Simulation summary

With r²SCAN ΔSCF on r²SCAN+rVV10 geometries, we obtain for an Al atom (bonded to 3 Cl, and to O of the surface) of intact adsorbed AlCl3 on hydroxylated anatase TiO<sub>2</sub>(001) surface (4.7 terminal OH/nm²) (surface coverage 0.78 nm⁻²) (remark: its lab check passed, but had no case like this; the real surface's full reconstruction is left out; its calibration, in a metal, may not carry over) a core-level Al 2p3/2 binding energy (from the vacuum level of the adsorbate-free surface, calibrated to one measured line) of 80.23 eV. Calculations on an Al atom (in C2H6Al; bonded to 2 C, and to 3 Cu of the surface) of the adsorbed product of the step AlHMe2 → AlMe2* + H* on adsorbate-free Cu(111) (surface coverage 1.14 nm⁻²) with PBEsol ΔSCF on r²SCAN+rVV10 geometries (remark: its lab check passed, but had no case like this; its calibration, in a metal, may not carry over; the product may have lower forms) yield a core-level Al 2p3/2 binding energy (from the Fermi level, calibrated to one measured line) of 72.50 eV. With PBEsol ΔSCF on r²SCAN+rVV10 geometries, we obtain for a surface Al atom (bonded to 5 O; 2.4 Å below the adsorbate-free surface's top heavy atom) beside intact adsorbed PH3 on bare amorphous Al2O3 (coverage 0.90 per nm²) (remark: its lab check passed, but had no case like this; one small patch, and a learned potential made the glass; its calibration, in a metal, may not carry over) a core-level Al 2p3/2 binding energy (from the vacuum level of the adsorbate-free surface, calibrated to one measured line) of 80.03 eV. With RPBE ΔSCF on r²SCAN+rVV10 geometries, we obtain for a surface Al atom (bonded to 8 Al, and to 2 O of the adsorbate; 0.2 Å above the adsorbate-free surface's top heavy atom) beside reacted dicobalt hexacarbonyl tert-butylacetylene (rearranged) on adsorbate-free Al(111) (surface coverage 0.91 nm⁻²) (remark: its lab check passed, but had no case like this; other products may be lower) a core-level Al 2p3/2 binding energy (from the Fermi level, calibrated to one measured line) of 73.63 eV and a core-level Al 2p3/2 binding-energy shift (relative to the substrate's own line) of 0.99 eV. Calculations on a surface Al atom (bonded to 3 N, and to N of the adsorbate; level with the adsorbate-free surface's top heavy atom) beside reacted SiH3(NMe2) (split into C2H8NSi (on Al and N) and H (on Al)) on clean AlN(10-10) (surface coverage 1.08 nm⁻²) with PBEsol ΔSCF on r²SCAN+rVV10 geometries (remark: its lab check passed, but had no case like this; its calibration, in a metal, may not carry over; other products may be lower) yield a core-level Al 2p3/2 binding energy (from the vacuum level of the adsorbate-free surface, calibrated to one measured line) of 77.70 eV. Calculations on an Al atom (bonded to O and 2 C, and to O of the surface) of intact adsorbed AlMe2(OiPr) on clean monoclinic HfO<sub>2</sub>(001) slab (surface coverage 0.95 nm⁻²) with HSE06 ΔSCF on r²SCAN+rVV10 geometries (remark: its lab check passed, but had no case like this; the surface is metastable, as it has a lower form; its calibration, in a metal, may not carry over; at best metastable, as a reacted form is lower; a bond of the surface opens) yield a core-level Al 2p3/2 binding energy (from the vacuum level of the adsorbate-free surface, calibrated to one measured line) of 78.39 eV.